{"formula": "cubic double perovskite Sr₂CrReO₆", "case": "+1% (001) biaxial strain, out-of-plane dimension fixed", "xc": "DFT-PBE", "remark": "doubtful", "electronic DOS in a window of about ±0.2 eV centered on the Fermi energy [states/eV per atom]": 0.262, "spin polarisation of the electronic states near the Fermi level [%]": -99.98, "maximum site-projected spin moment [Bohr magnetons]": 2.362, "strain energy per atom [meV/atom]": 2.618, "mean biaxial stress (tension positive) [GPa]": 3.783}
{"formula": "Mo₃Pd", "sg": "Pm3̄m", "xc": "MACE-MPA-0 (machine-learned potential)", "cell volume per atom [Å3/atom]": 15.6}
{"formula": "ordered AlAs₀.₈₇₅P₀.₁₂₅", "sg": "Pmm2", "xc": "GFN1-xTB (tight binding)", "Voigt–Reuss–Hill shear modulus [GPa]": 28.74, "VRH-averaged elastic modulus E [GPa]": 75.62, "polycrystalline Poisson's ratio ν (Hill average)": 0.316, "theoretical Vickers hardness (H_v, empirical model) [GPa]": 4.340, "polycrystalline longitudinal sound velocity [km s⁻¹]": 5.366, "speed of sound (shear waves, polycrystal) [km s⁻¹]": 2.785}
{"formula": "ordered W₀.₅Mo₀.₅Al₅", "sg": "P312", "case": "(101̄0) biaxial strain, ε = -2%", "xc": "DFT (r2SCAN)", "electronic DOS in a window of about ±0.4 eV centered on the Fermi energy [states/eV per atom]": 0.179}
{"formula": "ordered W₀.₅Mo₀.₅Te₂", "sg": "P2₁/m", "xc": "DFT (LDA)", "remark": "doubtful: it includes the strain energy of another functional's geometry", "E_f [eV per atom]": -0.19}
{"formula": "ZrPtGe₂Si₂", "sg": "C2", "xc": "DFT (LDA)", "remark": "doubtful: it includes the strain energy of another functional's geometry", "E_f [eV per atom]": -0.28}
{"formula": "Rb2ReF6", "sg": "P-3m1", "xc": "SevenNet-0 (machine-learned potential)", "cell volume per atom [Å3/atom]": 17.7}
{"formula": "NiCu₂Al", "sg": "F4̄3m", "case": "under 6 GPa", "xc": "DFT (r2SCAN)", "remark": "without LO-TO splitting", "maximum zone-center phonon frequency (no LO-TO splitting) [1/cm]": 338}